DFT results

Task: estimate the GGA-PBEsol result for the (100) surface of B19 TiAu (space group Pmma) (4.6 Å film).
Answer: theoretical band gap 0.00 eV

Task: estimate the TM result for the (110) surface plane of ordered SrMg₀.₅Zn₀.₅ (space group Fm3̄m) (11.2 Å thick).
Answer: theoretical band gap 0.00 eV

Task: estimate the r²SCAN result for the (112̄0) surface plane of RuRh₂Pd (space group R3̄m) (8.0 Å thick).
Answer: theoretical band gap 0.00 eV

Q: What does r²SCAN give for the (001) surface plane of Mg₄YAg (space group Pmma) (15.3 Å thick)?
A: The theoretical band gap is 0.00 eV.

Task: estimate the MN12-SX result for Cs₃GaAs₂ (space group C2/c).
Answer: theoretical band gap 1.08 eV

Task: estimate the N12 result for GaAl₂AsSb₂ (space group Cm).
Answer: theoretical band gap 0.82 eV

Q: What does GGA-PBEsol give for the (100) surface of VNi2Ga (space group I4/mmm) (7.8 Å film)?
A: The theoretical band gap is 0.00 eV.

Q: What does HSE give for the (112̄0) surface plane of CoPt₂Ni₂Si₄ (space group P3m1) (7.8 Å thick)?
A: The theoretical band gap is 0.00 eV.